{"formula": "zinc-blende gallium monoarsenide", "sg": "#216", "case": "Ti_Ga defect, charge -1, spin 1, about Td symmetry, nucleus: As with 3 Ga at 2.42 to 2.43 Å and 1 Ti at 2.54 Å, 2.54 Å from the atom with the most spin, mean of 4 alike", "xc": "PBEsol on HSE06 geometries", "eQV_zz/h at the ⁷⁵As nucleus [MHz]": -104, "Voronoi spin population of the atom [electrons]": 0.024}